Simulation summary

Task: estimate the DFT-PBEsol result for AlAg3Cu4 (Pmm2).
Answer: calculated density 9.104 g/cm^3, mean distance to the closest neighbouring atom 2.630 angstrom, lattice constant a 3.757 angstrom, b-axis lattice constant 3.848 angstrom, lattice constant c 7.631 angstrom and average distance from the Al site to its 12 nearest neighbors 2.703 angstrom

Task: estimate the DFT (r2SCAN) result for β-Zn2V2O7 (C2/m) (+1.8% shear strain between [010] and [100]).
Answer: elastic strain energy 0.218 meV per atom and shear stress component 0.386 GPa

Task: estimate the WC result for CaInSn4 (Immm, #71) (on the lattice of SrInSn4).
Answer: N(E) within ~0.2 eV of EF 0.455 states/eV per atom

Task: estimate the MS2 result for TlCaSbCl6 (P312).
Answer: hole effective mass (harmonic mean over directions) 1.667 m_e